First-principles data

r2SCAN+rVV10 predicts that a free-standing (110) film of 4 cation layers cut from α-PbO2-type (Pbcn) GeO2 (indexed on a 4.3 × 5.3 × 4.8 Å cell, with 3 H2O taken up on each face per 33 Å² cell) (remark: not checked against measurements) has a mean Bader charge on H2O at the surface with no bonds to cations of 0.02 e.